Computed values

In experiments on ScC (hexagonal), the density is 3.577 g/cm³ (X-ray). Calculations on ScC in #122 with r2SCAN yield a mass density of 3.72 g/cm³, an E_hull (compound itself excluded from the hull) of 120 meV/atom, a cohesive energy of 6.30 eV atom⁻¹ and a DOS at E_F of 0.21 per eV per atom. Calculations on VOF4 in P21/m with r2SCAN+U+rVV10 yield a mass density of 3.02 g/cm³ and an E_hull (compound itself excluded from the hull) of 77 meV/atom. With r2SCAN, we obtain for Ni₂B in #140 a fully quasi-harmonic mean linear thermal expansivity at room temperature computed with r2SCAN of 10.9 ppm/°C and a r²SCAN fraction of the positive part of CTE(300 K) compensated by modes with γ_i < 0 of 0.00 %. With PBEsol, we obtain for Zr₃Os₂AuSb₃ in #44 a mean atomic volume of 21.3 A^3/atom.